DFT results

When N(CH₃)₂(ads) → CH₃NCH₂(ads) + H(ads) on Mo₃Si(110) (Si termination, N precoverage 14.8 nm⁻²) (1.35 nm² cell) is calculated with RPBE//rev-vdW-DF2 (remark: the layer has a lower arrangement that the search missed; the surface itself rearranges; counts from the reactant's rearranged layer; may include a further rebuilding of the surface), the change in apparent activation energy relative to the clean surface, both measured from the gas phase is -1.11 eV.
When the reaction HCHO* → HCO* + H* on Mo(110) precovered with 1.7 C6H6 per nm² (1.75 nm² cell) is calculated with r2SCAN+rVV10//rev-vdW-DF2 (remark: the same calculation in rev-vdW-DF2 missed its lab check on clean surfaces' barriers; the clean surface's cell may differ in width), the change in apparent activation energy relative to the clean surface, both measured from the gas phase is -0.02 eV.
We ran rev-vdW-DF2 on HCOOH(ads) → COOH(ads) + H(ads) on MeCp-covered Rh(111) (1.9 MeCp/nm²) (1.57 nm² cell) (remark: this method missed its lab check on clean surfaces' barriers; the clean surface's cell may differ in width; the clean surface's value is doubtful) and found that its change in apparent activation energy relative to the clean surface, both measured from the gas phase is 0.03 eV.
When the reaction Al(CH3)3* → Al(CH3)2* + CH3* on Al/Sc-terminated Al3Sc(111) precovered with 3.0 (Cp) per nm² (2.03 nm² cell) is calculated with RPBE//rev-vdW-DF2 (remark: the surface itself rearranges; may include a further rebuilding of the surface; it binds differently on the clean surface; the clean surface's cell may differ in width), the change in apparent activation energy relative to the clean surface, both measured from the gas phase is 1.59 eV.
We ran rev-vdW-DF2 on the reaction AlH3(N(CH3)3)* → AlH3* + N(CH3)3* on Ru(0001) precovered with 1.3 hfac per nm² (1.59 nm² cell, hfac: hexafluoroacetylacetonate) (remark: this method missed its lab check on clean surfaces' barriers; the clean surface's value is doubtful; the clean surface's cell may differ in width) and found that its change in apparent activation energy relative to the clean surface, both measured from the gas phase is 0.06 eV.
When the reaction Ir(MeCp)(chd)* → Ir(chd)* + (MeCp)* on Ir(111) precovered with 5.6 CO per nm² (1.61 nm² cell, chd: 1,3-cyclohexadiene) is calculated with rev-vdW-DF2 (remark: this method missed its lab check on clean surfaces' barriers; the clean surface's value is doubtful; DFT didn't follow the whole path; it binds differently on the clean surface; the clean surface's cell may differ in width), the change in apparent activation energy relative to the clean surface, both measured from the gas phase is 0.72 eV.
We ran RPBE//rev-vdW-DF2 on the reaction CoH(PF3)4* → Co(PF3)4* + H* on Co/Si-terminated CoSi(100) precovered with 14.1 Si per nm² (1.56 nm² cell) (remark: the surface itself rearranges; the clean surface's value is doubtful) and found that its change in apparent activation energy relative to the clean surface, both measured from the gas phase is -0.13 eV.
We ran optB88-vdW//rev-vdW-DF2 on dissociation of adsorbed SiH₂I₂ into SiH₂I* and I* on Si-terminated CoSi₂(111) bearing 0.7 ⁱPr-DAD per nm² (1.49 nm² cell, iPr-dad: 1,4-diisopropyl-1,4-diazabutadiene) (remark: the same calculation in rev-vdW-DF2 missed its lab check on clean surfaces' barriers; DFT didn't follow the whole path; the clean surface's cell may differ in width) and found that its change in apparent activation energy relative to the clean surface, both measured from the gas phase is -0.03 eV.
When the reaction SiHCl3* → SiHCl2* + Cl* on Si-terminated PtSi(011) (axes b < a < c) precovered with 3.8 CH2CHCH2 per nm² (1.58 nm² cell) is calculated with rev-vdW-DF2 (remark: this method missed its lab check on clean surfaces' barriers; the barrier may be too high, as the path starts above the reactants' lowest state; the layer rearranges into a higher form than its reference, and a lower one may exist; DFT didn't follow the whole path; the clean surface's value is doubtful), the change in apparent activation energy relative to the clean surface, both measured from the gas phase is 0.98 eV.
We ran optB88-vdW//rev-vdW-DF2 on the reaction Si2Cl6* → 2 SiCl3* on Si-terminated tetragonal MoSi2(112) precovered with 1.8 C6H6 per nm² (1.65 nm² cell) (remark: the same calculation in rev-vdW-DF2 missed its lab check on clean surfaces' barriers; the clean surface's value is doubtful; only an estimate, as no saddle converged; the clean surface's cell may differ in width; further bonds break past the saddle) and found that its change in apparent activation energy relative to the clean surface, both measured from the gas phase is 0.31 eV.